We ran PBE+D3(BJ) on SnHfS4 (space group C2/m, #12) and found that its mean spacing of the layers is 5.801 Å.
We ran r2SCAN+D4 on a two-dimensional crystal of Sb2Se2Te (space group R-3m, #166) (1 monolayer) and found that its mean electron effective mass is 0.12 m_e.